PBEsol on HSE06 geometries predicts that the carbon–fluorine complex (C_i–F_i) in Si (charge 0, spin 1/2, about Cs symmetry, nucleus: Si with 1 F at 1.66 Å, 1 C at 1.79 Å and 2 Si at 2.31 Å, 1.79 Å from the atom with the most spin) (remark: sensitive to the k-mesh; the isotropic part lacks core polarization) has an isotropic hyperfine interaction with the ²⁹Si nucleus of 15.6 MHz and a silicon-29 dipolar hyperfine coupling constant (A∥ − A_iso)/2 of 0.07 MHz.